Crystal  Space group  Case  Functional  Workfunction [eV]
HfZrCN  P21/m  (010) surface, 9.7 Å film  PBEsol  3.28